DFT-r2SCAN gives ordered V$_3$Sn$_{0.25}$Ge$_{0.75}$ [#47] a DOS(E$_F$) (with SOC) of 1.23 per eV per atom.
DFT-r2SCAN predicts that Sc$_2$Pd$_6$Pt [#69] has a DOS(E$_F$) (with SOC) of 0.43 per eV per atom.
DFT-r2SCAN predicts that Zr$_7$Te [#225] has a DOS(E$_F$) (with SOC) of 0.98 per eV per atom.
DFT-r2SCAN predicts that HfMnGa2 [Pnma] has a DOS(E$_F$) (with SOC) of 0.50 per eV per atom.
r2SCAN+rVV10 predicts that Rb$_4$ScU$_3$S$_8$ [#166] has a DOS(E$_F$) (with SOC) of 0.18 per eV per atom.
DFT-r2SCAN predicts that LaPtAs [#109] has a DOS(E$_F$) (with SOC) of 0.41 per eV per atom.
r2SCAN+rVV10 gives Sr4RhI3 [P2/c] a DOS(E$_F$) (with SOC) of 0.35 per eV per atom.
DFT-r2SCAN gives YScIr$_2$Ga$_4$ [#38] a DOS(E$_F$) (with SOC) of 0.56 per eV per atom.
DFT-r2SCAN predicts that AgAuZn$_3$ [#62] has a DOS(E$_F$) (with SOC) of 0.25 per eV per atom.
r2SCAN+U gives TaVMoO$_6$ [#163] a DOS(E$_F$) (with SOC) of 0.03 per eV per atom.
DFT-r2SCAN gives La$_6$CoAu$_2$N [#14] a DOS(E$_F$) (with SOC) of 0.91 per eV per atom.
DFT-r2SCAN predicts that MgPd$_6$Au [#123] has a DOS(E$_F$) (with SOC) of 1.01 per eV per atom.